Calculations on SnGeSi10 (Pm) with DFT (PBEsol) yield a mixing energy relative to GeSi<sub>5</sub> and SnSi<sub>5</sub> in the Pm structure of 4.474 meV atom⁻¹.
With PBE+D3(BJ), we obtain for a 2D sheet of indium monosulfide (P6<sub>3</sub>/mmc, no. 194) (2 layers) an E<sub>vac</sub> − E<sub>VBM</sub> of 6.1 eV.
Calculations on TiPdSi<sub>2</sub> (Pmn2<sub>1</sub>, no. 31) with PET-MAD-S 1.6 (machine-learned potential) yield a cell volume per atom of 14 Å3/atom.
With r2SCAN meta-GGA, we obtain for a (001)-oriented surface of Co<sub>3</sub>Cu<sub>2</sub> (Immm, no. 71) (19.0 Å film) an electronic density of states near the Fermi level (within about 0.2 eV) of 0.806 states/eV per atom, a spin polarisation near the Fermi level of -65.41 % and a largest local magnetic moment (spin contribution) of 1.905 Bohr magnetons.
With DFT (PBE), we obtain for Al<sub>2</sub>MnCu (P4/mmm, no. 123) a net magnetization of 0.6 μB per atom.
With DFT (PBEsol), we obtain for SiC<sub>3</sub>O<sub>8</sub> (C2, no. 5) a compression modulus of 89 GPa.
With optB88-vdW, we obtain for silicon (Cmcm, no. 63) a calculated band gap E<sub>g</sub> of 0.5 eV. Measurements on Si (phase not stated) find a band gap of 1.12 eV (indirect, intrinsic).
Calculations on Cd<sub>5</sub>STe<sub>4</sub> (R3m, no. 160) with DFT (PBE) yield an a-axis lattice constant of 4.584 Å, a cell length c of 56.12 Å, a volumetric mass density of 5.387 g cm⁻³, a mean NN distance of 2.771 Å and a min. internuclear distance of 2.566 Å.
Calculations on a (110)-oriented surface of cubic sodium bismuthide (13.4 Å film) with r2SCAN meta-GGA yield an E<sub>vac</sub> − E<sub>VBM</sub> of 3.5 eV.
Calculations on a (11-20)-oriented surface of InGaAlAs<sub>3</sub> (P3m1, no. 156) (6.2 Å film) with DFT-LDA yield a conduction band minimum below the vacuum level of 4.8 eV.
With PW91, we obtain for a slab cut parallel to the (100) plane of TaWGe<sub>2</sub>Si<sub>2</sub> (about 8 Å thick (on the ordered crystal's own axes), with Sn for the outermost Ge) an electronic density of states near the Fermi level (within about 0.2 eV) of 0.575 states/eV per atom.
Calculations on a slab cut parallel to the (11-20) plane of scandium diboride (about 11 Å thick, with Zr for the outermost Sc) with DFT (PBEsol) yield a mean NN distance of 1.996 Å, an out-of-plane distance between the outermost atoms of 9.565 Å and a nearest-neighbour separation between a substitutional atom and the host film of 2.551 Å.
With optB86b-vdW, we obtain for a (10-10)-oriented surface of alpha-tantalum hemicarbide (P-3m1, no. 164) (8.0 Å film) an electronic density of states near the Fermi level (within about 0.2 eV) of 0.868 states/eV per atom.
Calculations on NiCdZnSn (P3m1, no. 156) with DFT (PBEsol) yield a lowest Γ-point phonon frequency excluding acoustic modes (imaginary reported as negative) of 98.59 cm-1.
With DFT (PBE), we obtain for neutral V<sub>N</sub> (next to 6 Zr) in HfZrN<sub>2</sub> (P-3m1, no. 164) (32-atom cell, from the pure elements) (remark: doubtful: it includes the strain energy of another functional's geometry) an energy of formation of 3.4 eV.
Calculations on neutral V<sub>Zn</sub> (site 2 of 3) in Zn<sub>3</sub>InAlO<sub>6</sub> (R3m, no. 160) (33-atom cell, from the pure elements) with DFT (PBEsol) yield an energy of formation of 5.8 eV.
Calculations on a (010)-oriented surface of InAl<sub>2</sub>AsBi<sub>2</sub> (Cm, no. 8) (8.9 Å film) with LAK yield a calculated minimum direct energy gap of 1.087 eV.
With r2SCAN meta-GGA, we obtain for a (001)-oriented surface of Hf<sub>2</sub>ZrC<sub>3</sub> (Immm, no. 71) (19.5 Å film) an electronic density of states near the Fermi level (within about 0.2 eV) of 0.242 states/eV per atom.
Calculations on Sb<sub>Se</sub> (site 1 of 2) in HfSeS (Cm, no. 8) (11.1% Sb) with DFT (PBE) (remark: doubtful) yield a total spin magnetic moment of the cell of 0.485 Bohr magnetons and a largest local magnetic moment (spin contribution) of 0.196 Bohr magnetons.
With r2SCAN meta-GGA, we obtain for NiPdSi<sub>2</sub> (P2<sub>1</sub>, no. 4) a formation enthalpy of -0.3 eV atom⁻¹.
Calculations on a (001)-oriented surface of FeTi<sub>2</sub>S<sub>4</sub> (C2/m, no. 12) (5.0 Å film) with DFT (PBE) (remark: doubtful) yield a surface energy of 1.4 J/m2.
With optB88-vdW, we obtain for a (100)-oriented surface of CrCoCu (Imm2, no. 44) (3.7 Å film) (remark: doubtful) an electronic density of states near the Fermi level (within about 0.2 eV) of 1.321 states/eV per atom.
Calculations on Sc<sub>4</sub>Au<sub>4</sub>SnGe<sub>3</sub> (P-43m, no. 215) with r2SCAN meta-GGA yield a volumetric mass density of 8.681 g cm⁻³, a mean NN distance of 2.710 Å, an a-axis lattice constant of 6.295 Å, a mean Sn–neighbor distance (4 nearest neighbors) of 2.773 Å and a mean Ge–neighbor distance (4 nearest neighbors) of 2.710 Å.
Calculations on a 2D sheet of LiBiCl<sub>2</sub>Br<sub>2</sub> (Cmmm, no. 65) (3 layers) with PBE+D3(BJ) yield an energy of cleavage of 0.2 J/m2.
Calculations on Sn substituting for Nb (site 2 of 2) in TaNbN (Cm) (11.1% Sn) with DFT (PBEsol) yield an a-axis lattice constant of 5.316 Å, a lattice constant b of 9.171 Å, a cell length c of 4.918 Å, an average bond length at the dopant site (3 nearest neighbors) of 2.378 Å and a per-atom volume change ΔV/V<sub>0</sub> of 1.300 %.
With DFT (PBE), we obtain for Mg<sub>2</sub>STe (P-6m2, no. 187) an a-axis lattice constant of 3.943 Å, a cell length c of 6.611 Å, a volumetric mass density of 3.885 g cm⁻³, a mean NN distance of 2.777 Å and a mean S–neighbor distance (6 nearest neighbors) of 2.739 Å.
Calculations on HgZnSe<sub>2</sub>O<sub>8</sub> (Pm, no. 6) with DFT (PBEsol) yield a formation enthalpy of -0.7 eV atom⁻¹.
With DFT-LDA, we obtain for neutral V<sub>Ni</sub> (site 1 of 2) in CoNi<sub>3</sub>Si<sub>8</sub> (Cmmm, no. 65) (24-atom cell, from the pure elements) (remark: doubtful: it includes the strain energy of another functional's geometry) an energy of formation of 2.8 eV.
With DFT (PBE), we obtain for a (110)-oriented surface of strontium carbonate (Pnma, no. 62) (5.6 Å film) a surface energy of 0.5 J/m2.
Calculations on a (001)-oriented surface of indium bismuthide (P4/nmm, no. 129) (14.6 Å film) with DFT (PBE) yield a work function φ of 4.1 eV.
Calculations on MgZn<sub>3</sub>S<sub>3</sub>Se (Amm2, no. 38) with DFT (PBE) yield a cell volume per atom of 22 Å3/atom.
With PET-OMAD-S (machine-learned potential), we obtain for neutral V<sub>Si</sub> in ditantalum silicide (I4/mcm, no. 140) (24-atom cell, Si-rich) an energy of formation of 3.3 eV.